Computed values

| Crystal | Functional | Remark | Ni-C distance in the transition state (breaking bond) [Å] | C-H distance in the transition state (forming bond) [Å] | Magnitude of the transition state's imaginary frequency (rigid slab) [cm-1] | Net Bader charge on the adsorbate in the transition state [e] | Zero-point correction to the forward barrier [eV] |
|---|---|---|---|---|---|---|---|
| the reaction Ni(CH2CHCH2)2* + H* → Ni(CH2CHCH2)* + CH3CHCH2* on Si-terminated NiSi2(111) | rev-vdW-DF2 | the saddle is only one stage's, and another may be higher; DFT didn't follow the whole path | 2.75 | 1.10 | 139 | -0.95 | 0.05 |